r2SCAN+rVV10 gives AgTeSe$_{2}$ (P4/mmm) an unscreened intraband plasma energy of 6.50 eV, a lowest unscreened intraband plasma energy over electric-field directions of 5.81 eV, a lowest plasmon frequency of 16.52 eV, a plasmonic quality factor −ε$_{1}$/ε$_{2}$ at 633 nm of 3.0, an absorptance averaged over the solar spectrum in the opaque limit of 15 % and a visible light transmittance of a 10 nm film of 38 %.